compound & system & functional & remark & result \\
\hline
a-Al2O3, 7.2 OH·nm⁻², with O-Ru(C5H5)* from ruthenocene (O-H* + RuCp2 → O-Ru(C5H5)* + CpH) & reaction Ru(C5H5)* + H2 → RuH* + CpH, 1.11 nm² cell, gas at 10 Pa & transition-state theory on optB88-vdW//r²SCAN+rVV10 & not checked against measurements; a bond of the adsorbed molecule is much longer than in the gas; a lower path may exist; one patch of a glass that a learned potential made; the product can fall back, so it assumes a further step that takes 1 s; the slab has a lower form; with estimated vibrations & log10 of the net rate per site in s⁻¹, ignoring competing reactions (150 °C) -15.6; log10 of the net rate per site in s⁻¹, ignoring competing reactions (250 °C) -14.8; log10 of the net rate per site in s⁻¹, ignoring competing reactions (350 °C) -14.3; log10 of the net rate per site in s⁻¹, ignoring competing reactions (450 °C) -13.9 \\
amorphous HfO2 surface bearing 6.7 OH groups per nm² & reaction [C4H9S]* + HfCpCl3 → Cl* + [C4H9S]Hf(C5H5)Cl2 (HfCpCl3 = trichloro(cyclopentadienyl)hafnium) at a full inhibitor layer of butanethiol (bound by BuSH + OH* → C4H9S* + H2O; 3.3 per nm²), less one molecule per cell,, 1.19 nm² cell, gas at 10 Pa & transition-state theory on HSE06-D3(BJ)//r²SCAN+rVV10 & not checked against measurements; an unconfirmed saddle; one patch of a glass that a learned potential made; with estimated vibrations & log10 of the rate constant of the reaction from the adsorbed state in s⁻¹ (250 °C) -0.5 \\
TiN(100) (clean surface) & reaction [C8H17S]* + Ru(tmm)(CO)3 → [C8H17S]Ru(tmm)(CO)2* + CO (Ru(tmm)(CO)3 = tricarbonyl(trimethylenemethane)ruthenium) at a full inhibitor layer of 1-octanethiol (bound by OctSH → C8H17S* + ½ H2; 5.6 per nm²), less one molecule per cell,, 1.78 nm² cell, gas at 10 Pa & transition-state theory on r²SCAN+rVV10 & not checked against measurements; from a constrained structure, not a true saddle; its electronic state is in doubt; the reference layer relaxed to a lower form; with estimated vibrations & Arrhenius activation energy of the reaction from the adsorbed state (250 °C) 3.22 eV; log10 of the prefactor of the reaction from the adsorbed state in s⁻¹ (250 °C) 11.3; log10 of the rate constant of the reaction from the adsorbed state in s⁻¹ (250 °C) -19.7 \\
clean Mo(110) & reaction Ta(NtBu)(NMe2)3 → Ta(NtBu)(NMe2)2* + NMe2* (Ta(NtBu)(NMe2)3 = (tert-butylimido)tris(dimethylamido)tantalum) at a full inhibitor layer of aniline (bound by aniline → C6H6N* + ½ H2; 2.6 per nm²), 1.54 nm² cell & r²SCAN+rVV10 & not checked against measurements; from a constrained structure, not a true saddle & transition-state energy (relative to the separated reactants) 2.81 eV; activation barrier (from the adsorbed state) 3.76 eV; shift of the transition-state energy by the inhibitor (inhibited less uninhibited surface, each at its best site) 6.69 eV \\